atomic I adsorbed on Si-terminated PtSi(011) (axes b < a < c) precovered with 5.1 F per nm², 1.58 nm² cell | rev-vdW-DF2 | shortest I–Pt bond length between adsorbate and surface 2.80 Å
bare amorphous Al2O3, surface Al atom (bonded to 3 O, and to O of the adsorbate; 0.1 Å below the adsorbate-free surface's top heavy atom) beside intact adsorbed acetylacetone (enol), coverage 0.90 per nm² | HSE06 ΔSCF on r²SCAN+rVV10 geometries (remark: one small patch, and a learned potential made the glass; at best metastable, as a reacted form is lower) | E$_B$(Al 2p3/2) − E$_B$(substrate Al 2p3/2) -0.43 eV
monoclinic ZrO2 (P21/c), La on Zr's site next to a vacancy of O, charge -2, spin 1/2, on the O site with 3 Zr at a mean 2.09 Å, about C1 symmetry, nucleus: Zr with 7 O at 2.06 to 2.26 Å, 3.55 Å from the atom with the most spin | HSE06 (remark: hardly checked against measurements for such a metal; much of the isotropic part may be the PAW potential's error; the isotropic part is numerically unsure by about 3 MHz; the orbital term is left out, and may be large; the isotropic part lacks core polarization) | isotropic hyperfine parameter a for zirconium-91 -7.19 MHz
α-cristobalite SiO$_2$(101) surface with 4.9 single silanol groups per nm², band of the Zn-O stretch of O bonded to Hf and Zn (mixed with the bend of OH bonded to Hf and Si; the lower in wavenumber of 2 such; one mode per cell) at the reacting site after the step Hf-O-H* + ZnEt2 → Hf-O-ZnEt* + C2H6 (earlier: HfCl4 binds at O-H and loses Cl as HCl, then H2O replaces the grafted group's Cl with OH, releasing HCl (three times)), 1.6 nm² cell | PBEsol (remark: another conformer than in r2SCAN+rVV10; the product may have lower forms) | average length of the stretching bonds 1.847 Å
vacuum-separated Hf$_{0.5}$Zr$_{0.5}$O$_2$ (112) slab containing 8 cation planes and constructed from the tetragonal structure (space group P42/nmc), indexed on a 3.6 × 3.6 × 5.2 Å cell, Hf and Zr in alternate planes, with 1 HCl taken up on each face per 37 Å² cell | PBEsol on r²SCAN+rVV10 geometries (remark: not checked against measurements; it may have no barrier to the lower form; sensitive to the arrangement of H; only metastable) | magnitude of the vacuum-level step across the film 0.13 eV
bare Pt(111) substrate, ordered monolayer of the carboxylic acid C13H23F3O2 (R-COOH → RCOO* + ½ H2, R = 12,12,12-trifluorododecyl), 4.28 molecules per nm², 2 per cell | r²SCAN+rVV10 on rev-vdW-DF2 geometries (remark: this kind of calculation missed its lab check; such changes were mostly too negative) | coating-induced work function change -0.61 eV
reaction NH$_2$* + O* → NH* + OH* on Si-terminated ZrSi$_2$(021) (axes c < a < b) | r²SCAN+rVV10//rev-vdW-DF2 (remark: the same calculation in rev-vdW-DF2 missed its lab check) | E$_{TS}$ − E$_{IS}$, with the reactants adsorbed separately as the initial state 0.95 eV
gas-phase dissociative ionization e⁻ + SbMe2(OiPr) → SbMe2⁺ + OiPr + 2 e⁻ | B2GP-PLYP-D3(BJ)//ωB97X-D3(BJ) (remark: not checked against measurements) | thermodynamic energy threshold E$_{thr}$ at 0 K 10.56 eV